Simulation summary

r2SCAN+rVV10 gives 2H-YCuO2 an E_form of -2.61 eV/atom.
DFT (PBEsol) gives Fe8Ga (I4/mmm, tetragonal) an average transport spin polarization P (phonon scattering only) of 83 %, a max. current spin polarization P_max over all directions (e–ph scattering only) of 85 %, an absolute value of the average spin polarisation of the phonon-limited current of 83 % and a ρ_ph(300 K) along the most conductive axis of 19.45 micro-ohm cm.
r2SCAN+rVV10 predicts that the Hg8In(100) surface (C2/m, monoclinic) has a work function of 4.23 eV.
DFT (r2SCAN) predicts that Ba3Pd6In5 (Immm, orthorhombic) has a volumetric mass density of 8.03 g/cm^3, a ΔE vs. competing phases of 49 meV per atom, a crystal binding energy relative to isolated atoms of 3.70 eV/atom and a density of states at the Fermi level of 0.48 per eV per atom.
r2SCAN+rVV10 predicts that Sc3AsTe3 (Pm-3m, cubic) has a bulk modulus B of 68 GPa.
DFT (r2SCAN) predicts that the Rh4Cu(01-12) surface (R-3m, rhombohedral) has a work function of 4.93 eV.
hybrid DFT (HSE06) gives Cu2CdSnTe3Se (Cm) a calculated direct band gap of 0.65 eV.
r2SCAN+rVV10 predicts that Cu3GeSe4 (I-42m, tetragonal) has a Drude plasma frequency for E ∥ a of 3.08 eV, a plasma frequency ω_p along b of 3.08 eV, an intraband plasma frequency for c-axis polarisation of 3.01 eV and a highest Drude plasma frequency along any direction of 3.08 eV.
r2SCAN+DMFT at 600 K with a fixed double counting, paramagnetic, from the conductivity under 0.5 eV predicts that MnPdGe (P-62m, hexagonal) (double counting: fixed, kelvin: 600, wavelength: 633) has an effective plasma frequency ω_p from the DMFT optical spectral weight below 0.5 eV of 3.79 eV.
r2SCAN+rVV10 gives X2-Sc2SiO5 a bulk modulus B of 121 GPa.
a photodiode's simulation (drift-diffusion, with HSE06's gap and AMSET on r2SCAN's bands) predicts that Na2GeS3 (P2_1/c, monoclinic) (remark: for evenly absorbed light, since the calculation absorbs none) has a photodetector bandwidth of 0.80 GHz and a J_sat of 173.1 A/cm².
r2SCAN+rVV10 gives Ca2Sb2Te5 (P-3m1, trigonal) a bulk modulus B of 34 GPa.
vdW-DF-cx gives RhZn6 (Cmmm) an E_form of -0.18 eV/atom.
DFT (PBEsol) predicts that the La4ThSb5(001) surface (I4/m, tetragonal) has a work function of 3.64 eV.
DFT (r2SCAN) predicts that PaZrTc2 (Fm-3m, cubic) has a rigidity modulus of 40 GPa and a tensile modulus of 111 GPa.
DFT (r2SCAN) gives the Y2Ti2Co15(01-15) surface (R-3m, rhombohedral) a surface formation energy of 2.25 J/m².
r2SCAN+rVV10 with independent particles and HSE06's gap, at 589 nm predicts that Cs2LiNbS4 (Fddd, orthorhombic) has a birefringence Δn at 589 nm for a photon energy below the direct gap of 0.078 and a sub-direct-gap refractive index n(589 nm) of 2.14.
Boltzmann equation in r2SCAN predicts that PbAs2O6 (P-31m, trigonal) has an off-diagonal share of the lattice thermal conductivity at 300 K from r2SCAN Boltzmann transport of 2.87 %, a lattice thermal conductivity anisotropy ratio κ_max/κ_min at 300 K (BTE, r2SCAN) of 2.93, a lattice contribution to the thermal conductivity along the least conducting axis at 300 K, calculated by solving the BTE with the r²SCAN functional of 3.54 W/mK, a mean fractional phonon linewidth at T = 300 K from r²SCAN Boltzmann transport calculations of 1.24 % and an isotropic average of the lattice thermal conductivity at 300 K at the r2SCAN level of 8.09 W/mK.
TASK predicts that defect chalcopyrite HgGa2Te4 has a calculated TASK band gap indirectness (E_dir − E_g) of 0.00 eV.
hybrid DFT (HSE06) predicts that Rb2Zn3O4 (C2/c, monoclinic) has a lattice thermal conductivity along the most conductive direction at 300 K from the Boltzmann transport equation with HSE06 of 3.03 W/mK.
DFT (r2SCAN) gives Sc2InAl (Fm-3m) a √⟨v_F²⟩ of 4.30 10⁵ m/s.
hybrid DFT (HSE06) gives Sr2BN2Br (R-3m, rhombohedral) an ω_max(Γ) in HSE06 without LO-TO splitting of 1770 cm-1, a HSE06 differential Raman cross section per unit volume of the most intense peak above 50 cm⁻¹ of 88.0 10⁻⁹ per cm and steradian, a HSE06 differential Raman cross section per unit volume summed over all non-LO lines above 50 cm⁻¹ of 223.5 10⁻⁹ per cm and steradian and a fraction of the total integrated Raman intensity in the strongest peak (HSE06) of 39 %.
DFT (r2SCAN) gives GdScS3 (Pnma, orthorhombic) (remark: the magnetic order is undecided) a net magnetization of 0.00 Bohr magnetons per atom.
r2SCAN+U gives CuMg14CdO16 (Pmmm) a maximum phonon frequency ω_max at the Gamma point (no NAC) of 649 cm-1, an IR intensity ratio I_max/ΣI of 28 %, an integrated molar absorption coefficient of the strongest IR line of 5413 km/mol per formula unit, a volume-normalised total infrared band strength of 62.69 km/mol per Å³ and a frequency of the most intense IR-active mode of 361 cm-1.